Computed values

SrCu in R-3m | DFT (PBEsol) (remark: without LO-TO splitting) | highest zone-center phonon frequency 188 cm⁻¹